First-principles data

PBE gives HfN (hafnium nitride) (P63/mmc) (+0.8% uniaxial strain along [0001]) a lowest ω_opt(Γ) (< 0 if imaginary) of 132.6 cm-1.

PET-OMAD-S+D3(BJ) (machine-learned potential) predicts that InGaSe2 (R3m) (+3% uniaxial strain along [1-100]) (remark: without LO-TO splitting) has a maximum zone-center phonon frequency (no LO-TO splitting) of 264 cm-1.

CHGNet 0.3.0+D3(BJ) (machine-learned potential) gives 19H-SiC (+1.5% biaxial strain in the (11-20) plane) an elastic strain energy of 4.313 meV/atom and a mean biaxial stress (tension positive) of 4.552 GPa.

PBEsol predicts that Pd3As (palladium arsenide) (I-4) has an electronic DOS in a window of about ±0.4 eV centered on the Fermi energy of 0.412 states/eV per atom.

LAK gives ZnSiN2 (P3m1) a mh* (harmonic average over directions) of 0.813 m_e.

LDA gives VGe3 (vanadium germanide) (Pm-3n) (+2.4% uniaxial strain along [111], other dimensions held) an electronic DOS in a window of about ±0.2 eV centered on the Fermi energy of 0.595 states/eV per atom, a DOS spin polarization near EF of -29.12 % and a maximum local spin moment of 1.797 μ_B.

HSE06 predicts that Bi3Te2Se (P3m1) (-1.5% uniaxial strain along [1-100]) (remark: doubtful: the step to a band edge, which was taken from another method's bands, may not hold here) has a calculated smallest direct gap of 0.375 eV.

r2SCAN gives an atomically thin sheet of Sn2PtSSe5 (remark: doubtful) an electron affinity of 4.73 eV.